Calculated properties

## Ru$_2$PAs (space group Pmc2$_1$)
GGA-PBE results
energy of formation: -0.4 eV/atom

## Pt$_3$ZnNi$_2$ (space group C2/m)
MACE-MPA-0 (machine-learned potential) results
energy of formation: -0.2 eV/atom

## CuMgZnGaS$_4$ (space group I$\bar{4}$)
SevenNet-0 (machine-learned potential) results
energy of formation: -0.8 eV/atom

## TiSn$_2$S$_6$, isolated sheet
GGA-PBEsol results
energy of formation: -0.7 eV/atom